Computed values

## Sn₂GeSiO₈ (No. 10), (001) biaxial strain, ε∥ = -3%, ε⊥ = 0
DFT-PBEsol results
average nearest-neighbour interatomic distance: 1.847 angstrom
min. Ge–1NN distance: 1.848 angstrom
maximum distance from Ge to its first-shell neighbors: 1.889 angstrom

## titanium dioxide (TiO₂) (No. 152), (0001)-plane biaxial strain: +1%
vdW-DF-C09 results
calculated lowest direct bandgap: 3.486 eV
experimental value: unstrained TiO2 (anatase, I41/amd): smallest direct gap = 3.5 eV

## MnP-type nickel germanide, shear strain of +2.25% between the [001] and [010] directions
DFT (LDA) results
remark: doubtful: the k-mesh, or the interpolation on it, may be too coarse
D(E) averaged from about 0.2 eV below to about 0.2 eV above EF: 0.273 states/eV per atom

## Pb₄P (No. 139)
DFT-PBE results
remark: without LO-TO splitting
maximum zone-center phonon frequency (no LO-TO splitting): 120 cm-1

## iron monosilicide (FeSi) (No. 198), at the lattice parameters of OsSi
DFT-PBEsol results
average nearest-neighbour interatomic distance: 2.349 angstrom
average distance from the Fe site to its 4 nearest neighbors: 2.413 angstrom

## ScGaN₂ (No. 123), +0.8% [110] uniaxial strain
optB88-vdW results
cell volume per atom: 10.8 Å³ per atom

## B2 CeMg
SCAN results
net magnetization: 0.76 μ_B/atom

## manganese selenide (MnSe) (No. 194), under 16 GPa pressure
DFT (r2SCAN) results
remark: not the ground state; doubtful: it relaxed to a cell whose proportions differ from the given one's by over 8%; without LO-TO splitting
maximum zone-center phonon frequency (no LO-TO splitting): 257 cm-1